Simulation summary

crystal	symmetry	method	result
C4H4Cl6Ga2N2	P21/c	r²SCAN+rVV10	first-neighbor distance r(C–H) 1.08 angstrom; first-neighbor distance r(C–N) 1.34 angstrom; first-neighbor distance r(Ga–N) 2.04 angstrom; first-neighbor distance r(Ga–Cl) 2.14 angstrom
Ca-Mg-Cu compound CaMg4Cu2	Cmmm	r²SCAN	unsigned quadrupole coupling constant (QCC) of Cu 10.1 MHz; max. NQR freq. (Cu) 5.05 MHz
thallium strontium tin chloride (Tl2SrSnCl6)	R3	r²SCAN+rVV10	electric field gradient (EFG) Vzz at strontium nuclei 1.86 ×10²¹ V/m²; quadrupole asymmetry parameter for strontium 0.00; unsigned quadrupole coupling constant (QCC) of Sr 13.7 MHz; max. NQR freq. (Sr) 2.29 MHz; electric field gradient (EFG) Vzz at tin nuclei -0.33 ×10²¹ V/m²; quadrupole asymmetry parameter for tin 0.00
Ce-Ni-Al compound Ce4Ni6Al23	C2/m	r²SCAN	largest sphere-integrated spin magnetisation 0.78 Bohr magnetons
Cu4GeS4	P21/c	r²SCAN	copper 3d occupation number per atom 9.8; normalized first moment of the occupied Cu 3d projected density of states about the VBM -2.30 eV; germanium 4s occupation number per atom 1.3; normalized first moment of the occupied Ge 4s projected density of states about the VBM -10.66 eV; germanium 4p occupation number per atom 2.1; sulfur 3p occupation number per atom 4.8
Sr3MgZn	Cmcm	r²SCAN	zinc 3d occupation number per atom 10; band center ε_3d − EF of occupied Zn states -7.04 eV
Au2ZnAl	C2/m	r²SCAN	5d-projected local density of states at the Fermi level per eV per gold atom 0.058; 3d-projected local density of states at the Fermi level per eV per zinc atom 0.006; 3p-projected local density of states at the Fermi level per eV per aluminum atom 0.24
platinum boride (Pt3B)	Imm2	r²SCAN	bandgap calculated with spin–orbit coupling (SOC) 0.00 eV
potassium gold bromide (K5AuBr4)	C2/m	r²SCAN+rVV10	first-neighbor distance r(K–Br) 3.26 angstrom; first-neighbor distance r(K–Au) 3.29 angstrom
potassium dysprosium plutonium oxide (K2DyPuO6)	Fm-3m	r²SCAN shifted to the HSE06 gap	photon energy at which the direct absorption coefficient reaches 10 μm⁻¹ 3.22 eV; direct-transition absorption coefficient α(589 nm) 0.00 per μm; photovoltaic efficiency limit of a 0.5 μm film from direct optical transitions 2.8 %
sodium strontium plutonium sulfide (Na2SrPuS4)	P2/m	HSE	calculated band-gap energy 1.55 eV
sodium iron rhodium oxide (Na4FeRhO6)	C2	r²SCAN+U	first-neighbor distance r(Rh–O) 1.98 angstrom; first-neighbor distance r(Fe–O) 2.04 angstrom; first-neighbor distance r(Na–O) 2.23 angstrom
La-Ag-Al compound LaAg2Al	P63/mmc	r²SCAN	formation enthalpy -0.29 eV per atom
C7H2ClF3O2	P21/c	r²SCAN+rVV10	average electron effective mass 2.30 m_e
barium vanadium selenide (BaVSe3)	Cmc21	r²SCAN+rVV10	formation enthalpy -1.49 eV per atom
platinum copper silicide (Pt4Cu3Si)	I4/mmm	r²SCAN	width of the hyperbolic region 0.00 eV; absorptive part ε2 of the interband dielectric function averaged from 800 to 2500 nm 21
cerium nickel boride (Ce2Ni21B6)	Fm-3m	r²SCAN	L* 79; CIE a* 0.00; colour coordinate b* 1; chroma (C*ab) 1
InLiMgMo3O12	P-1	r²SCAN	calculated band-gap energy 3.73 eV
CaCu3Ga2Ta2O12	Pn-3	HSE	calculated lowest direct bandgap 3.83 eV; bandgap calculated with spin–orbit coupling (SOC) 3.82 eV
rubidium potassium iron bromide (Rb3K3FeBr8)	C2/m	HSE	calculated band-gap energy 3.85 eV
F3IPb2	Cmcm	r²SCAN	first-neighbor distance r(Pb–F) 2.23 angstrom; first-neighbor distance r(I–F) 3.68 angstrom
Cs2Pb3F8	C2/m	r²SCAN	cell volume per atom 25.3 A^3/atom
Zr-Zn-Al compound Zr2Zn3Al	Fmmm	r²SCAN	Bader volume averaged over Zr sites 16.0 Å³; Bader volume averaged over Zn sites 18.8 Å³; Bader volume averaged over Al sites 15.1 Å³
Hf2AlGe4	P-4m2	r²SCAN	elastic constant C11 177 GPa; elastic constant C12 100 GPa; elastic constant C13 74.4 GPa; elastic constant C33 145 GPa; elastic constant C44 73.2 GPa; elastic constant C66 95.6 GPa
cubic Laves phase EuRh2	-	r²SCAN	shear modulus 47.6 GPa; E 128 GPa; Poisson coefficient 0.34; ρ 10.9 g cm⁻³; bulk modulus B 137 GPa; elastic anisotropy index Aᵁ 0.19
copper bismuth phosphide (Cu4BiP10)	R3m	r²SCAN	cell volume per atom 18.4 A^3/atom
rubidium titanium selenide (Rb2TiSe3)	Cmcm	r²SCAN+rVV10	calculated lowest direct bandgap 1.08 eV
strontium silver gold silicide (Sr2AgAu6Si)	C2/m	r²SCAN	cell volume per atom 23.2 A^3/atom
Hf-Ir-Au-Al compound Hf3Ir2AuAl3	P-62m	r²SCAN	formation enthalpy -0.88 eV per atom
LaSc4	I4/m	r²SCAN	bulk modulus B 45 GPa
K2CeNb5O15	P4/mbm	r²SCAN+U	energy above the convex hull 0.0 meV atom⁻¹; ρ 4.92 g cm⁻³
AgPSe3	C2/m	r²SCAN+rVV10	average Bader charge of Ag 0.38 e; average Bader charge of P 0.47 e; average Bader charge of Se -0.29 e